{"compound": "Pt2RuSc3", "space_group": "P4/mmm", "method": "r²SCAN", "energy width ΔE of the hyperbolic window [eV]": 0.00, "mean imaginary dielectric constant ε₂ due to interband transitions at wavelengths of 800 to 2500 nm": 39}
{"compound": "GaMg14Si", "space_group": "Amm2", "method": "r²SCAN", "energy width ΔE of the hyperbolic window [eV]": 0.00, "mean imaginary dielectric constant ε₂ due to interband transitions at wavelengths of 800 to 2500 nm": 94}
{"compound": "Y4AlSe3", "space_group": "Cmmm", "method": "r2SCAN+rVV10", "energy width ΔE of the hyperbolic window [eV]": 0.00, "mean imaginary dielectric constant ε₂ due to interband transitions at wavelengths of 800 to 2500 nm": 18}
{"compound": "CaNi2Zn5", "space_group": "Immm", "method": "r²SCAN", "energy width ΔE of the hyperbolic window [eV]": 0.00, "mean imaginary dielectric constant ε₂ due to interband transitions at wavelengths of 800 to 2500 nm": 44}
{"compound": "CaRhIrGa2", "space_group": "I-4m2", "method": "r²SCAN", "energy width ΔE of the hyperbolic window [eV]": 0.00, "mean imaginary dielectric constant ε₂ due to interband transitions at wavelengths of 800 to 2500 nm": 33}
{"compound": "AgIn6Mg5", "space_group": "Immm", "method": "r²SCAN", "energy width ΔE of the hyperbolic window [eV]": 0.00, "mean imaginary dielectric constant ε₂ due to interband transitions at wavelengths of 800 to 2500 nm": 27}
{"compound": "BFe4Sc", "space_group": "P6/mmm", "method": "r²SCAN", "energy width ΔE of the hyperbolic window [eV]": 0.00, "mean imaginary dielectric constant ε₂ due to interband transitions at wavelengths of 800 to 2500 nm": 40}
{"compound": "AgCa2Rh", "space_group": "P4/mmm", "method": "r²SCAN", "energy width ΔE of the hyperbolic window [eV]": 0.00, "mean imaginary dielectric constant ε₂ due to interband transitions at wavelengths of 800 to 2500 nm": 45}
{"compound": "AlCu5Y6", "space_group": "Cmmm", "method": "r²SCAN", "energy width ΔE of the hyperbolic window [eV]": 0.00, "mean imaginary dielectric constant ε₂ due to interband transitions at wavelengths of 800 to 2500 nm": 34}
{"compound": "InMgSrY", "space_group": "P4mm", "method": "r²SCAN", "energy width ΔE of the hyperbolic window [eV]": 0.00, "mean imaginary dielectric constant ε₂ due to interband transitions at wavelengths of 800 to 2500 nm": 30}
{"compound": "Cu3IrLa2", "space_group": "Fmmm", "method": "r²SCAN", "energy width ΔE of the hyperbolic window [eV]": 0.00, "mean imaginary dielectric constant ε₂ due to interband transitions at wavelengths of 800 to 2500 nm": 33}
{"compound": "YAu4In3", "space_group": "R-3m", "method": "r²SCAN", "energy width ΔE of the hyperbolic window [eV]": 0.00, "mean imaginary dielectric constant ε₂ due to interband transitions at wavelengths of 800 to 2500 nm": 56}
{"compound": "CuPd3Zr8", "space_group": "P4/mmm", "method": "r²SCAN", "energy width ΔE of the hyperbolic window [eV]": 0.00, "mean imaginary dielectric constant ε₂ due to interband transitions at wavelengths of 800 to 2500 nm": 40}
{"compound": "Ba2Ag4In3Sn", "space_group": "P-4m2", "method": "r²SCAN", "energy width ΔE of the hyperbolic window [eV]": 0.00, "mean imaginary dielectric constant ε₂ due to interband transitions at wavelengths of 800 to 2500 nm": 37}
{"compound": "AgAl3Ca2", "space_group": "P63/mmc", "method": "r²SCAN", "energy width ΔE of the hyperbolic window [eV]": 0.00, "mean imaginary dielectric constant ε₂ due to interband transitions at wavelengths of 800 to 2500 nm": 50}
{"compound": "Ga3GePt4Sr2", "space_group": "P-4m2", "method": "r²SCAN", "energy width ΔE of the hyperbolic window [eV]": 0.00, "mean imaginary dielectric constant ε₂ due to interband transitions at wavelengths of 800 to 2500 nm": 40}
{"compound": "Al3La2SnZn4", "space_group": "P-4m2", "method": "r²SCAN", "energy width ΔE of the hyperbolic window [eV]": 0.00, "mean imaginary dielectric constant ε₂ due to interband transitions at wavelengths of 800 to 2500 nm": 39}
{"compound": "Ca2Ge4Pt3Rh", "space_group": "P-4m2", "method": "r²SCAN", "energy width ΔE of the hyperbolic window [eV]": 0.00, "mean imaginary dielectric constant ε₂ due to interband transitions at wavelengths of 800 to 2500 nm": 41}
{"compound": "Au4CaSi2", "space_group": "Cmmm", "method": "r²SCAN", "energy width ΔE of the hyperbolic window [eV]": 0.00, "mean imaginary dielectric constant ε₂ due to interband transitions at wavelengths of 800 to 2500 nm": 19}
{"compound": "SrAg3In", "space_group": "Imma", "method": "r²SCAN", "energy width ΔE of the hyperbolic window [eV]": 0.00, "mean imaginary dielectric constant ε₂ due to interband transitions at wavelengths of 800 to 2500 nm": 41}
{"compound": "GaPdRh2Sc4", "space_group": "R-3m", "method": "r²SCAN", "energy width ΔE of the hyperbolic window [eV]": 0.00, "mean imaginary dielectric constant ε₂ due to interband transitions at wavelengths of 800 to 2500 nm": 30}
{"compound": "Ga3MgZn2", "space_group": "R-3m", "method": "r²SCAN", "energy width ΔE of the hyperbolic window [eV]": 0.00, "mean imaginary dielectric constant ε₂ due to interband transitions at wavelengths of 800 to 2500 nm": 82}
{"compound": "PdSb2Th6", "space_group": "P-62m", "method": "r2SCAN+rVV10", "energy width ΔE of the hyperbolic window [eV]": 0.00, "mean imaginary dielectric constant ε₂ due to interband transitions at wavelengths of 800 to 2500 nm": 65}
{"compound": "Y8SiP3Te4", "space_group": "R-3m", "method": "r2SCAN+rVV10", "energy width ΔE of the hyperbolic window [eV]": 0.33, "mean imaginary dielectric constant ε₂ due to interband transitions at wavelengths of 800 to 2500 nm": 1.2}
{"compound": "Nb5S2", "space_group": "I4/mmm", "method": "r2SCAN+rVV10", "energy width ΔE of the hyperbolic window [eV]": 0.00, "mean imaginary dielectric constant ε₂ due to interband transitions at wavelengths of 800 to 2500 nm": 48}
{"compound": "La2RhSn8", "space_group": "P4/mmm", "method": "r²SCAN", "energy width ΔE of the hyperbolic window [eV]": 0.00, "mean imaginary dielectric constant ε₂ due to interband transitions at wavelengths of 800 to 2500 nm": 68}
{"compound": "BC2Sc2", "space_group": "I4/mmm", "method": "r²SCAN", "energy width ΔE of the hyperbolic window [eV]": 0.00, "mean imaginary dielectric constant ε₂ due to interband transitions at wavelengths of 800 to 2500 nm": 9.3}
{"compound": "AuBaGa2Pd", "space_group": "P4/nmm", "method": "r²SCAN", "energy width ΔE of the hyperbolic window [eV]": 0.00, "mean imaginary dielectric constant ε₂ due to interband transitions at wavelengths of 800 to 2500 nm": 42}
{"compound": "HfTiNb4", "space_group": "P-1", "method": "r²SCAN", "energy width ΔE of the hyperbolic window [eV]": 0.00, "mean imaginary dielectric constant ε₂ due to interband transitions at wavelengths of 800 to 2500 nm": 57}
{"compound": "CaCu2Pd4", "space_group": "I4/mmm", "method": "r²SCAN", "energy width ΔE of the hyperbolic window [eV]": 0.00, "mean imaginary dielectric constant ε₂ due to interband transitions at wavelengths of 800 to 2500 nm": 34}
{"compound": "Ti3Au4Al", "space_group": "I4/mmm", "method": "r²SCAN", "energy width ΔE of the hyperbolic window [eV]": 0.00, "mean imaginary dielectric constant ε₂ due to interband transitions at wavelengths of 800 to 2500 nm": 32}
{"compound": "Al9Cu2Y", "space_group": "I41/amd", "method": "r²SCAN", "energy width ΔE of the hyperbolic window [eV]": 0.00, "mean imaginary dielectric constant ε₂ due to interband transitions at wavelengths of 800 to 2500 nm": 97}